DFT results

Si_Hf in polar orthorhombic hafnium oxide in Pca21, orthorhombic (M_tot = 0 μ_B at q = 0, M_tot = 1 μ_B at q = -1, metastable state at q = 0) was studied in r2SCAN (remark: such energies were too low in their lab check), where its vertical photoionization energy (electron release from charge -1) equals 2.83 eV and its vertical emission energy if radiative (hole capture at charge -1) equals 2.11 eV.